{"compound": "Bi2Sr2O2S3", "space_group": "C2/m, No. 12", "system": "(010) surface, film thickness 7.9 Å", "method": "HSE06", "mean NN distance [Å]": 2.296, "z_max − z_min of the slab's atomic positions [Å]": 6.587, "smallest interatomic separation [Å]": 2.030}
{"compound": "RhTiAs", "space_group": "P31m, No. 157", "system": "neutral missing As atom (next to 6 Rh and 3 Ti), cell size N_atoms = 27", "method": "r2SCAN-L", "density of electronic states g(E) within roughly 0.4 eV on either side of the Fermi level [states/eV per atom]": 0.776}
{"compound": "AgTaS2", "space_group": "P63/mmc, No. 194", "system": "neutral missing Ta atom, cell size N_atoms = 32", "method": "PBEsol", "remark": "doubtful: the moment doesn't fit the electron count, so bands are partly filled on this k-mesh", "computed HOMO-LUMO gap [eV]": 0.000}
{"compound": "SnGe5Si8", "space_group": "R3m, No. 160", "method": "PBEsol", "density of electronic states g(E) within roughly 0.4 eV on either side of the Fermi level [states/eV per atom]": 0.107}
{"compound": "PdLa4PSe2", "space_group": "P2/m, No. 10", "method": "HSE06", "ΔEf [eV/atom]": -1.76}
{"compound": "Ba2Mg4GaSn3", "space_group": "P-4m2", "system": "neutral Mg vacancy (site 3 of 3), 30-atom cell, from the pure elements", "method": "r2SCAN", "remark": "doubtful: the cell's symmetry or starting geometry may have kept it from a lower structure", "E_form [eV]": 1.04}
{"compound": "Ge2PtSe2Te2", "system": "Bi-on-Ge substitution in a sheet, 1-in-10 replacement", "method": "HSE06", "computed largest energy gap near the Fermi level [eV]": 0.683, "computed HOMO-LUMO gap [eV]": 0.000}
{"compound": "Au6MgBa2Si", "space_group": "R-3m, No. 166", "method": "HISS", "computed VBM–CBM gap [eV]": 0.00}
{"compound": "Ga2In3P2As3", "space_group": "Imm2, No. 44", "method": "BEEF-vdW", "computed largest energy gap near the Fermi level [eV]": 0.202, "computed HOMO-LUMO gap [eV]": 0.202}
{"compound": "Zn2Hg2S3Se", "space_group": "Cm, No. 8", "system": "(010) surface, film thickness 4.0 Å", "method": "PBEsol", "γ_surf [J/m²]": 0.24}
{"compound": "In6TeS2Se3", "space_group": "Cm, No. 8", "system": "neutral missing In atom (site 2 of 6), 36-site supercell, all Δμ = 0 relative to the elemental phases", "method": "r2SCAN+D4+SOC", "remark": "doubtful: it includes the strain energy of another functional's geometry", "E_form [eV]": 2.70}
{"compound": "V2WNbS8", "space_group": "P3m1, No. 156", "system": "Y-on-Nb substitution, 1-in-4 replacement", "method": "r2SCAN+D3(BJ)", "density of electronic states g(E) within roughly 0.4 eV on either side of the Fermi level [states/eV per atom]": 0.275, "spin polarisation near the Fermi level [%]": -20.43, "net spin magnetic moment per cell [μB]": 7.761, "largest on-site spin moment [μB]": 1.005}